First-principles data

Ga dangling bond (backed by three As) with Si in place of the Ga near the interface of Al2O3 on In0.5Ga0.5As(110), 1.1 Å into the In0.5Ga0.5As from interface 1, the upper (110) face of In0.5Ga0.5As against Al2O3 by HISS (remark: one site in one model; shallow levels aren't counted) → lowest-energy charge state with the Fermi level at the In0.5Ga0.5As valence band edge 2 e, q (EF at In0.5Ga0.5As CBM) 0.00 e
V_P near the interface of pseudomorphic In0.5Ga0.5As on InP(001), 2.3 Å into the InP from interface 1 by TASK (remark: one site in one model; shallow levels aren't counted) → lowest-energy charge state with the Fermi level at the In0.5Ga0.5As valence band edge 1 e, q (EF at In0.5Ga0.5As CBM) -1 e